DFT results

Ga₄Al₃P₇ (space group R3m, No. 160) | PET-OMAD-S (machine-learned potential) | bulk modulus: 80 GPa
Cu₅Ag (space group P6̄m2, No. 187) | PBEsol | bulk modulus: 154 GPa
Zn₂FeH₆ (space group Fm3̄m, No. 225) | PBEsol | bulk modulus: 109 GPa
CaMg3Bi2N6 (space group P1) | PBEsol | bulk modulus: 100 GPa
Tl4SbAsBi2 (space group I-4) | MACE-MPA-0 (machine-learned potential) | bulk modulus: 30 GPa
Ta5V (space group P-3m1) | PBEsol | bulk modulus: 204 GPa
WGa₃ (space group Pmm2, No. 25) | MACE-MPA-0 (machine-learned potential) | bulk modulus: 148 GPa
Fe₅Al₄Si (space group P4/mmm, No. 123) | PBEsol | bulk modulus: 202 GPa
Ti₆PdAu (space group Pm3̄, No. 200) | PET-OMAD-S (machine-learned potential) | bulk modulus: 134 GPa
MgCu₂SiS₂Te₂ (space group C2, No. 5) | PBEsol | bulk modulus: 67 GPa
CaMg₅As₄ (space group P3̄m1, No. 164) | HSE12 | bulk modulus: 57 GPa
ScAgNiSn (space group F4̄3m, No. 216) | PBEsol | bulk modulus: 120 GPa
Sc₂TiGeN (space group P4/mmm, No. 123) | PET-OMat-S (machine-learned potential) | bulk modulus: 121 GPa
Ca₂Mg₃CdSb₄ (space group Cm, No. 8) | PBEsol | bulk modulus: 43 GPa
Zr2GaN (space group R-3m) | LDA | bulk modulus: 164 GPa
LiZrPdIn (space group F4̄3m, No. 216) | PBEsol | bulk modulus: 117 GPa
Ag₂PbSnCl₆ (space group R3, No. 146) | PET-OMat-S (machine-learned potential) | bulk modulus: 17 GPa
Zn₂RuGa₃ (space group R3̄m, No. 166) | PBEsol | bulk modulus: 109 GPa
SbAsBi₆ (space group R3m, No. 160) | PBEsol | bulk modulus: 39 GPa
Ti₃Ni₂Au₃ (space group P6̄2m, No. 189) | EAM (force field) (remark: doubtful: it relaxed to a cell whose proportions differ from the given one's by over 8%) | bulk modulus: 124 GPa
Sn₃S₄Se₂ (space group C2/m, No. 12) | HSE06+D3(BJ) | bulk modulus: 41 GPa
CdHgBe₄S₆ (space group P3m1, No. 156) | PBEsol | bulk modulus: 78 GPa
Ti₂CuAl₅ (space group Cmmm, No. 65) | EAM (force field) | bulk modulus: 66 GPa
ZrTaAg (space group P4/nmm, No. 129) | PET-OMAD-S (machine-learned potential) | bulk modulus: 128 GPa
Mg₄RhZn (space group P4/mmm, No. 123) | PBEsol | bulk modulus: 60 GPa
HfZrZnGa (space group I-4m2) | PBEsol | bulk modulus: 119 GPa
Ti6HfAl (space group P-6m2) | PBEsol | bulk modulus: 116 GPa
CaRhNiGa₂ (space group I4̄m2, No. 119) | SevenNet-l3i5 (machine-learned potential) | bulk modulus: 86 GPa
TlMgAlCl₆ (space group P312, No. 149) | HSE06 | bulk modulus: 21 GPa
Fe₃Co₄Ge₂ (space group P3̄m1, No. 164) | PET-OMat-S (machine-learned potential) | bulk modulus: 170 GPa
MnNb (space group Pm3̄m, No. 221) | LDA | bulk modulus: 256 GPa
Ag₂AuIn (space group P4/mmm, No. 123) | PBEsol | bulk modulus: 115 GPa